{"formula": "gas-phase reaction Cu(triaz) → Cu + triaz", "case": "triaz: 1,3-diisopropyltriazenido", "xc": "PBE0-D3(BJ)", "remark": "not checked against measurements", "enthalpy of bond dissociation at 298 K [kJ mol⁻¹]": 241.3, "ΔrS(298 K, 1 bar) [J/(mol K)]": 137}